Calculated properties

YTa7O19 in P-6c2, +0.5% biaxial strain in the (0001) plane by r2SCAN -> ΔE vs. the undeformed cell 0.885 meV atom⁻¹, average in-plane stress (tensile positive) 2.266 GPa
Al5N3PAs in Imm2, (010) in-plane biaxial strain of -0.5% by PET-OMat-S (machine-learned potential) -> ΔE vs. the undeformed cell 0.367 meV atom⁻¹, average in-plane stress (tensile positive) -0.820 GPa
Pt8Rh in I4/mmm, uniaxial strain ε = -0.75% along [001] by MACE-MPA-0 (machine-learned potential) -> ΔE vs. the undeformed cell 0.303 meV atom⁻¹, axial stress under uniaxial loading (tensile positive) -0.826 GPa
C4H5NO4S in P-1, -1% biaxial strain in the (100) plane by PET-MAD-S 1.6+D3(BJ) (machine-learned potential) -> ΔE vs. the undeformed cell 0.117 meV atom⁻¹, average in-plane stress (tensile positive) -0.176 GPa
AlInCaSe4 in I-4, (100) in-plane biaxial strain of -2% by SevenNet-l3i5+D3(BJ) (machine-learned potential) -> ΔE vs. the undeformed cell 3.478 meV atom⁻¹, average in-plane stress (tensile positive) -1.028 GPa
Mg4Hg3CdS2Se6 in Cm, uniaxial strain ε = -1% along [010] by PET-MAD-S 1.6 (machine-learned potential) -> ΔE vs. the undeformed cell 0.383 meV atom⁻¹, axial stress under uniaxial loading (tensile positive) -0.450 GPa
infinite-layer SrCuO2 in P4/mmm, +1.5% uniaxial strain along [001] by CHGNet 0.3.0 (machine-learned potential) -> ΔE vs. the undeformed cell 1.135 meV atom⁻¹, axial stress under uniaxial loading (tensile positive) 1.816 GPa
montroydite (mercuric oxide), -2.4% biaxial strain parallel to (010), zero out-of-plane strain by rev-vdW-DF2 -> ΔE vs. the undeformed cell 9.788 meV atom⁻¹, average in-plane stress (tensile positive) -3.929 GPa
NaLi2AcP2 in P-3m1, +1.6% uniaxial strain along [0001], other dimensions held by r2SCAN (remark: doubtful: the cell may not be fully relaxed) -> ΔE vs. the undeformed cell 1.338 meV atom⁻¹, axial stress under uniaxial loading (tensile positive) 1.373 GPa
CoHfGe in Pnma, +2.4% biaxial strain parallel to (001), zero out-of-plane strain by r2SCAN (remark: doubtful) -> ΔE vs. the undeformed cell 19.12 meV atom⁻¹
Ga2In5PSb6 in R3m, (0001) in-plane biaxial strain of -2% by MACE-MPA-0+D3(BJ) (machine-learned potential) -> ΔE vs. the undeformed cell 7.352 meV atom⁻¹, average in-plane stress (tensile positive) -1.889 GPa
Mo2La2C3 in C2/m, (100) in-plane biaxial strain of -1.5% by optB88-vdW -> ΔE vs. the undeformed cell 4.158 meV atom⁻¹, average in-plane stress (tensile positive) -2.703 GPa